Computed values

CaF2 (space group Fm-3m, No. 225), La replacing Ca complexed with H at an interstitial site, in its lowest form at each charge
functional: r2SCAN
remark: not checked against measurements
relaxation volume (charge 0): 13.2 Å³
slope of the formation energy with tensile biaxial strain in the (001) plane (charge 0, minimum over orientations): -123 meV/%
slope of the formation energy with tensile biaxial strain in the (001) plane (charge 0, maximum over orientations): -97 meV/%
slope of the formation energy with tensile strain under uniaxial stress along [110] (charge 0, minimum over orientations): -33 meV/%
slope of the formation energy with tensile strain under uniaxial stress along [110] (charge 0, maximum over orientations): -26 meV/%

Ge, Ag substitutional, in its lowest form at each charge
functional: HSE06
remark: the spin is unsure
relaxation volume (charge -1, Fermi level at the valence band top): 5.6 Å³
relaxation volume (charge -1, Fermi level at the conduction band bottom): -2.5 Å³
slope of the formation energy with tensile biaxial strain in the (001) plane (charge -1, Fermi level at the valence band top, minimum over orientations): -163 meV/%
slope of the formation energy with tensile biaxial strain in the (001) plane (charge -1, Fermi level at the valence band top, maximum over orientations): 32 meV/%
slope of the formation energy with tensile strain under uniaxial stress along [110] (charge -1, Fermi level at the valence band top, minimum over orientations): -80 meV/%
slope of the formation energy with tensile strain under uniaxial stress along [110] (charge -1, Fermi level at the valence band top, maximum over orientations): 16 meV/%

tetragonal GeO2, Al replacing Ge complexed with Ga replacing Ge, in its lowest form at each charge
functional: HSE06
remark: the pair may not be bound; not checked against measurements
relaxation volume (charge -2, Fermi level at the valence band top): 3.9 Å³
relaxation volume (charge -2, Fermi level at the conduction band bottom): -13.0 Å³
slope of the formation energy with tensile biaxial strain in the (001) plane (charge -2, Fermi level at the valence band top): -79 meV/%
slope of the formation energy with tensile strain under uniaxial stress along [100] (charge -2, Fermi level at the valence band top): -22 meV/%

zinc-blende ZnS (space group F-43m, No. 216), Cu replacing Zn complexed with a missing Zn atom, in the lowest form on its migration path
functional: HSE06
remark: not checked against measurements
relaxation volume (charge -2, Fermi level at the valence band top): -8.2 Å³
relaxation volume (charge -2, Fermi level at the conduction band bottom): -28.5 Å³

GaP, Ta replacing Ga, in its lowest form at each charge
functional: HSE06
remark: not checked against measurements
relaxation volume (charge 0): 7.1 Å³
slope of the formation energy with tensile biaxial strain in the (001) plane (charge 0): -44 meV/%
slope of the formation energy with tensile strain under uniaxial stress along [110] (charge 0): -22 meV/%

monoclinic Ga2O3, C replacing O complexed with Hf replacing Ga, in its lowest form at each charge
functional: HSE06
remark: the pair may not be bound; not checked against measurements
relaxation volume (charge +1, Fermi level at the valence band top): 11.8 Å³
relaxation volume (charge +1, Fermi level at the conduction band bottom): 19.2 Å³
slope of the formation energy with tensile biaxial strain in the (001) plane (charge +1, Fermi level at the valence band top): -364 meV/%
slope of the formation energy with tensile strain under uniaxial stress along [100] (charge +1, Fermi level at the valence band top): -137 meV/%

sinoite (Si2N2O), Pt at an interstitial site, in the lowest form on its migration path
functional: PBEsol
remark: a rival form or path lies close; not checked against measurements
relaxation volume (charge 0): 4.3 Å³

HfSiO4 (space group I41/amd, No. 141), La replacing Hf complexed with P replacing Si, in its lowest form at each charge
functional: DD-r2SCAN
remark: not checked against measurements
relaxation volume (charge -2, Fermi level at the valence band top): 22.7 Å³
relaxation volume (charge -2, Fermi level at the conduction band bottom): 15.0 Å³
slope of the formation energy with tensile biaxial strain in the (001) plane (charge -2, Fermi level at the valence band top): -392 meV/%
slope of the formation energy with tensile strain under uniaxial stress along [100] (charge -2, Fermi level at the valence band top, minimum over orientations): -187 meV/%
slope of the formation energy with tensile strain under uniaxial stress along [100] (charge -2, Fermi level at the valence band top, maximum over orientations): -184 meV/%

baddeleyite (ZrO2), Ti replacing Zr complexed with a missing O atom, in its lowest form at each charge
functional: r2SCAN
remark: not checked against measurements
relaxation volume (charge +1, Fermi level at the valence band top): -5.0 Å³
relaxation volume (charge +1, Fermi level at the conduction band bottom): -4.9 Å³

AlN, Mg replacing Al complexed with Zn replacing Al, in its lowest form at each charge
functional: HSE06
remark: not checked against measurements
relaxation volume (charge -1, Fermi level at the valence band top): 8.8 Å³
relaxation volume (charge -1, Fermi level at the conduction band bottom): 1.8 Å³
slope of the formation energy with tensile biaxial strain in the (001) plane (charge -1, Fermi level at the valence band top): -343 meV/%
slope of the formation energy with tensile strain under uniaxial stress along [100] (charge -1, Fermi level at the valence band top, minimum over orientations): -125 meV/%
slope of the formation energy with tensile strain under uniaxial stress along [100] (charge -1, Fermi level at the valence band top, maximum over orientations): -120 meV/%

Ni (space group Fm-3m), Mg on Ni's site next to a vacancy of Ni, in the lowest form on its migration path
functional: RPBE
remark: this method missed its lab check
relaxation volume: 1.3 Å³

α-quartz SiO2 (space group P3221), C on Si's site next to Mg on Si's site, in its lowest form at each charge
functional: r2SCAN
remark: not checked against measurements
relaxation volume (charge -2, Fermi level at the valence band top): -4.9 Å³
relaxation volume (charge -2, Fermi level at the conduction band bottom): -34.7 Å³
slope of the formation energy with tensile biaxial strain in the (001) plane (charge -2, Fermi level at the valence band top): 2 meV/%
slope of the formation energy with tensile strain under uniaxial stress along [100] (charge -2, Fermi level at the valence band top, minimum over orientations): -36 meV/%
slope of the formation energy with tensile strain under uniaxial stress along [100] (charge -2, Fermi level at the valence band top, maximum over orientations): 50 meV/%

InP, Sn replacing In complexed with a missing P atom, in its lowest form at each charge
functional: HSE06
relaxation volume (charge 0): -13.3 Å³
slope of the formation energy with tensile biaxial strain in the (001) plane (charge 0, minimum over orientations): 9 meV/%
slope of the formation energy with tensile biaxial strain in the (001) plane (charge 0, maximum over orientations): 142 meV/%
slope of the formation energy with tensile strain under uniaxial stress along [110] (charge 0, minimum over orientations): -21 meV/%
slope of the formation energy with tensile strain under uniaxial stress along [110] (charge 0, maximum over orientations): 124 meV/%

4H-SiC, B replacing Si complexed with Sc replacing Si, in its lowest form at each charge
functional: HSE06
remark: not checked against measurements
relaxation volume (charge -1, Fermi level at the valence band top): 2.4 Å³
relaxation volume (charge -1, Fermi level at the conduction band bottom): 2.0 Å³
slope of the formation energy with tensile biaxial strain in the (001) plane (charge -1, Fermi level at the valence band top): -97 meV/%
slope of the formation energy with tensile strain under uniaxial stress along [100] (charge -1, Fermi level at the valence band top, minimum over orientations): -40 meV/%
slope of the formation energy with tensile strain under uniaxial stress along [100] (charge -1, Fermi level at the valence band top, maximum over orientations): -35 meV/%

monoclinic HfO2, W replacing Hf complexed with Y replacing Hf, in its lowest form at each charge
functional: r2SCAN
remark: not checked against measurements
relaxation volume (charge +1, Fermi level at the valence band top): 1.0 Å³
relaxation volume (charge +1, Fermi level at the conduction band bottom): 1.8 Å³
slope of the formation energy with tensile biaxial strain in the (001) plane (charge +1, Fermi level at the valence band top): -16 meV/%
slope of the formation energy with tensile strain under uniaxial stress along [100] (charge +1, Fermi level at the valence band top): 21 meV/%

zinc-blende GaSb (space group F-43m), vacancy of Ga, in its lowest form at each charge
functional: r2SCAN
remark: the spin is unsure; not checked against measurements
relaxation volume (charge -1, Fermi level at the valence band top): -22.6 Å³
relaxation volume (charge -1, Fermi level at the conduction band bottom): -45.2 Å³
slope of the formation energy with tensile biaxial strain in the (001) plane (charge -1, Fermi level at the valence band top): 87 meV/%
slope of the formation energy with tensile strain under uniaxial stress along [110] (charge -1, Fermi level at the valence band top, minimum over orientations): 20 meV/%
slope of the formation energy with tensile strain under uniaxial stress along [110] (charge -1, Fermi level at the valence band top, maximum over orientations): 65 meV/%

cubic BAs, Ru at an interstitial site, in the lowest form on its migration path
functional: HSE06
remark: not checked against measurements
relaxation volume (charge 0): 15.6 Å³

rock-salt TaC, Hf replacing Ta
functional: RPBE
remark: not checked against measurements
relaxation volume: 2.4 Å³
slope of the formation energy with tensile biaxial strain in the (001) plane: -76 meV/%
slope of the formation energy with tensile strain under uniaxial stress along [100]: -32 meV/%

GaN, Mn replacing Ga complexed with Zn replacing Ga, in its lowest form at each charge
functional: DD-r2SCAN
remark: not checked against measurements
relaxation volume (charge +1, Fermi level at the valence band top): 0.3 Å³
relaxation volume (charge +1, Fermi level at the conduction band bottom): 6.4 Å³
slope of the formation energy with tensile biaxial strain in the (001) plane (charge +1, Fermi level at the valence band top): -39 meV/%
slope of the formation energy with tensile strain under uniaxial stress along [100] (charge +1, Fermi level at the valence band top): -13 meV/%

ZnSe, Al replacing Zn complexed with a missing Zn atom, in its lowest form at each charge
functional: DD-r2SCAN
remark: not checked against measurements
relaxation volume (charge 0): -8.0 Å³
slope of the formation energy with tensile biaxial strain in the (001) plane (charge 0, minimum over orientations): 8 meV/%
slope of the formation energy with tensile biaxial strain in the (001) plane (charge 0, maximum over orientations): 37 meV/%
slope of the formation energy with tensile strain under uniaxial stress along [110] (charge 0, minimum over orientations): 0 meV/%
slope of the formation energy with tensile strain under uniaxial stress along [110] (charge 0, maximum over orientations): 34 meV/%

corundum (Al2O3), Hf replacing Al complexed with a missing O atom, in its lowest form at each charge
functional: DD-r2SCAN
remark: the spin is unsure; not checked against measurements
relaxation volume (charge -1, Fermi level at the valence band top): 9.8 Å³
relaxation volume (charge -1, Fermi level at the conduction band bottom): 1.7 Å³

CuAu-I ordered InGaAs2 (space group P-4m2, No. 115), Sn replacing In complexed with a missing In atom, an ordered alloy, in its lowest form at each charge
functional: HSE06
remark: not checked against measurements
relaxation volume (charge -2, Fermi level at the valence band top): -26.1 Å³
relaxation volume (charge -2, Fermi level at the conduction band bottom): -59.4 Å³
slope of the formation energy with tensile biaxial strain in the (001) plane (charge -2, Fermi level at the valence band top): 193 meV/%
slope of the formation energy with tensile strain under uniaxial stress along [100] of the tetragonal cell (charge -2, Fermi level at the valence band top, minimum over orientations): 93 meV/%
slope of the formation energy with tensile strain under uniaxial stress along [100] of the tetragonal cell (charge -2, Fermi level at the valence band top, maximum over orientations): 96 meV/%

HfZrO4 (space group Pc, No. 7), La replacing Hf complexed with a missing O atom, an ordered alloy, in its lowest form at each charge
functional: r2SCAN
remark: not checked against measurements
relaxation volume (charge 0): 9.3 Å³

TiTaN2 (space group I41/amd, No. 141), diffusion of interstitial O, on the way O takes a site of N and pushes that atom out, at the highest saddle for diffusion in three dimensions, O next to 2 Ti and 2 Ta and 2 N, host N displaced off the lattice sites
functional: r2SCAN
remark: the real crystal is probably full of vacancies, unlike this ideal one; rough, from a coarse k-mesh
relaxation volume: 15.0 Å³